DFT results

C6H4Br2O2S in Pc, +2% biaxial strain in the (001) plane by rVV10 -> electron effective mass 0.92 electron masses
LiSb₃O₄F₂ in Amm2, No. 38 by r2SCAN (remark: doubtful: two programs disagree under PBEsol) -> electron effective mass 0.67 electron masses